1. TiAl3-type TaNi3: RPBE + Boltzmann transport with electron-phonon scattering (remark: the same calculation in r2SCAN missed its lab check) phonon-limited resistivity at 295 K (along a) 9.45 μΩ cm, phonon-limited resistivity at 295 K (along c) 13.4 μΩ cm, phonon-limited resistivity at 295 K (from the conductivity's mean over directions) 10.5 μΩ cm, electron mean free path at 295 K, as ρλ over the phonon-limited resistivity 13.1 nm
2. Sc2RuIn in P4/mmm: PBEsol + Boltzmann transport with electron-phonon scattering (remark: the same calculation in r2SCAN missed its lab check) phonon-limited resistivity at 295 K (along a) 17.1 μΩ cm, phonon-limited resistivity at 295 K (along c) 9.66 μΩ cm, phonon-limited resistivity at 295 K (from the conductivity's mean over directions) 13.6 μΩ cm, electron mean free path at 295 K, as ρλ over the phonon-limited resistivity 12.4 nm
3. kotulskite (PdTe) in P63/mmc: r2SCAN + Boltzmann transport with electron-phonon scattering (remark: this method missed its lab check; may not be converged) phonon-limited resistivity at 295 K (along a) 35.3 μΩ cm, phonon-limited resistivity at 295 K (along c) 22.7 μΩ cm, phonon-limited resistivity at 295 K (from the conductivity's mean over directions) 29.8 μΩ cm, electron mean free path at 295 K, as ρλ over the phonon-limited resistivity 3.75 nm
4. LiRh3 in Imm2, a < c < b: PBEsol + Boltzmann transport with electron-phonon scattering (remark: the same calculation in r2SCAN missed its lab check) phonon-limited resistivity at 295 K (along a) 7.65 μΩ cm, phonon-limited resistivity at 295 K (along b) 18.4 μΩ cm, phonon-limited resistivity at 295 K (along c) 12.2 μΩ cm, phonon-limited resistivity at 295 K (from the conductivity's mean over directions) 11.2 μΩ cm, electron mean free path at 295 K, as ρλ over the phonon-limited resistivity 5.67 nm
5. MgIn in P4/mmm: PBEsol + Boltzmann transport with electron-phonon scattering (remark: the same calculation in r2SCAN missed its lab check) phonon-limited resistivity at 295 K (along a) 4.79 μΩ cm, phonon-limited resistivity at 295 K (along c) 5.97 μΩ cm, phonon-limited resistivity at 295 K (from the conductivity's mean over directions) 5.13 μΩ cm, electron mean free path at 295 K, as ρλ over the phonon-limited resistivity 15.0 nm
6. Cr3Si-type Mo3Al: r2SCAN with spin–orbit coupling + Boltzmann transport (remark: the same calculation in r2SCAN missed its lab check) phonon-limited resistivity at 295 K 21.7 μΩ cm, phonon-limited resistivity at 373 K 28.6 μΩ cm, phonon-limited resistivity at 673 K 54.2 μΩ cm
7. CrB-type NbB, c < a < b setting: PBEsol + Boltzmann transport with electron-phonon scattering (remark: the same calculation in r2SCAN missed its lab check) phonon-limited resistivity at 295 K (along a) 11.4 μΩ cm, phonon-limited resistivity at 295 K (along b) 8.03 μΩ cm, phonon-limited resistivity at 295 K (along c) 7.52 μΩ cm, phonon-limited resistivity at 295 K (from the conductivity's mean over directions) 8.69 μΩ cm, electron mean free path at 295 K, as ρλ over the phonon-limited resistivity 16.1 nm
8. TiN: RPBE + Boltzmann transport with electron-phonon scattering (remark: the same calculation in r2SCAN missed its lab check) phonon-limited resistivity at 295 K 18.0 μΩ cm, electron mean free path at 295 K, as ρλ over the phonon-limited resistivity 3.40 nm
9. MgCu2 Laves phase: r2SCAN + Boltzmann transport (remark: this method missed its lab check) phonon-limited resistivity at 295 K 4.48 μΩ cm, phonon-limited resistivity at 373 K 5.81 μΩ cm, phonon-limited resistivity at 673 K 11.0 μΩ cm
10. Heusler LuPd2Sn: PBEsol + Boltzmann transport with electron-phonon scattering (remark: the same calculation in r2SCAN missed its lab check) phonon-limited resistivity at 295 K 42.7 μΩ cm, electron mean free path at 295 K, as ρλ over the phonon-limited resistivity 3.24 nm
11. TiPt8 in I4/mmm: r2SCAN + Boltzmann transport (remark: this method missed its lab check) phonon-limited resistivity at 295 K (along a) 12.8 μΩ cm, phonon-limited resistivity at 295 K (along c) 11.3 μΩ cm, phonon-limited resistivity at 295 K (averaged over directions) 12.2 μΩ cm
12. Ru2NbAl in Fm-3m: r2SCAN with spin–orbit coupling + Boltzmann transport (remark: the same calculation in r2SCAN missed its lab check; it has a gap in HSE06, so may be no metal) phonon-limited resistivity at 295 K 49.3 μΩ cm, phonon-limited resistivity at 373 K 59.5 μΩ cm, phonon-limited resistivity at 673 K 85.4 μΩ cm